Simulation summary

Within LDA, stishovite (silicon(IV) oxide) (remark: doubtful: it includes the strain energy of another functional's geometry) is found to have a relative energy vs. the P6222 polymorph of -5.67 meV/atom. Within PBE, alpha-quartz germanium(IV) oxide is found to have a relative energy vs. the P6222 polymorph of -73.52 meV/atom. Within PBE, SnO2 (space group P3221) is found to have a relative energy vs. the P6222 polymorph of -71.42 meV/atom. carbon dioxide (CO₂) (space group P4₂/mnm, tetragonal) was studied in vdW-DF-cx (remark: doubtful: it includes the strain energy of another functional's geometry), where its relative energy vs. the P6222 polymorph equals 720.6 meV/atom.